Crystal  Space group  Functional  Lowest optical phonon at the zone centre (negative if imaginary) [cm⁻¹]
In7Sb2  P-31m, no. 162  PET-OMat-S (machine-learned potential)  18.62